{"formula": "Mn3Mo4", "sg": "P6/mmm", "xc": "r2SCAN", "4d orbital population per Mo atom (occupied states)": 5.3, "occupied Mo 4d band center relative to the Fermi level [eV]": -2.51, "3d orbital population per Mn atom (occupied states)": 5.7, "occupied Mn 3d band center relative to the Fermi level [eV]": -2.79}
{"formula": "Sn5Ga3", "sg": "P4/mmm", "xc": "r2SCAN", "absorptive part of the interband relative permittivity at 0.5 eV": 52, "absorptive part of the interband relative permittivity at 0.75 eV": 45, "absorptive part of the interband relative permittivity at 1 eV": 43, "absorptive part of the interband relative permittivity at 1.25 eV": 44, "absorptive part of the interband relative permittivity at 1.5 eV": 30, "absorptive part of the interband relative permittivity at 2 eV": 13}
{"formula": "BiNF3", "sg": "C2/c", "xc": "r2SCAN", "volumetric mass density [g cm⁻³]": 5.45}
{"formula": "MgCaB14", "sg": "Imma", "xc": "r2SCAN", "mh* along c [m₀]": 0.82, "m*h,b [m₀]": 1.0, "hole effective mass along [100] [m₀]": 2.4}
{"formula": "PaTlLiTe3", "sg": "P21/m", "xc": "r2SCAN+rVV10", "ΔHf [eV per atom]": -0.89}
{"formula": "NiCa2C2", "sg": "C2/c", "xc": "r2SCAN", "R at λ = 450 nm [%]": 35, "R at λ = 550 nm [%]": 33, "R at λ = 633 nm [%]": 26, "R at λ = 650 nm [%]": 25}
{"formula": "manganese orthosilicate", "sg": "Pnma", "experiment": "bulk modulus 127.88 GPa (olivine, single crystal, 298 K, isothermal, Hill average of single-crystal constants, resonance)", "xc": "r2SCAN+U", "incompressibility [GPa]": 129}
{"formula": "IrNb2Si2", "sg": "P4/mbm", "xc": "r2SCAN", "mean Bader atomic volume of niobium [Å3]": 14.1, "mean Bader atomic volume of iridium [Å3]": 22.1, "mean Bader atomic volume of silicon [Å3]": 12.6}
{"formula": "BaAg3In4", "sg": "P4/mmm", "xc": "r2SCAN", "bare Drude plasma energy [eV]": 5.72, "minimum unscreened plasma energy over polarizations [eV]": 3.89, "lowest plasmon energy ħω_pl [eV]": 9.75, "plasmonic FOM (−Re ε/Im ε) at 633 nm": 1.5, "solar energy absorption of an opaque layer [%]": 27, "luminous transmittance of a 10 nm thick film [%]": 34}
{"formula": "Hf2Pd2Ga3", "sg": "C2/m", "xc": "r2SCAN", "mean atoms-in-molecules (AIM) charge on Hf [e]": 1.60, "mean atoms-in-molecules (AIM) charge on Pd [e]": -0.98, "mean atoms-in-molecules (AIM) charge on Ga [e]": -0.41}
{"formula": "Rh2Co", "sg": "P-3m1", "xc": "r2SCAN", "absorptive part of the interband relative permittivity at 3 eV": 17, "absorptive part of the interband relative permittivity at 5 eV": 4.6}
{"formula": "FeAgOSe", "sg": "P4/nmm", "xc": "r2SCAN", "Néel temperature [K]": 396, "mean-field ordering temperature [K]": 919, "Curie–Weiss temperature [K]": -813, "magnon bandwidth [meV]": 110, "maximum spin wave speed c_max [km/s]": 42}
{"formula": "Pt3Pd2Ni3", "sg": "Pmmm", "xc": "r2SCAN", "saturation magnetic polarisation Js [T]": 0.47, "spin polarization P at the Fermi energy [%]": -64}
{"formula": "Mn2Zr3Mg", "sg": "P4/mmm", "xc": "r2SCAN", "saturation magnetic polarisation Js [T]": 0.50, "spin polarization P at the Fermi energy [%]": 17}
{"formula": "Ni3Cu4Au2", "sg": "C2/m", "xc": "r2SCAN", "total ms (with SOC) [μB per formula unit]": 0.64}
{"formula": "ordered LiAg2In0.5Ga0.5", "sg": "P4/mmm", "xc": "r2SCAN", "R at λ = 450 nm [%]": 30, "R at λ = 550 nm [%]": 82, "R at λ = 633 nm [%]": 91, "R at λ = 650 nm [%]": 92}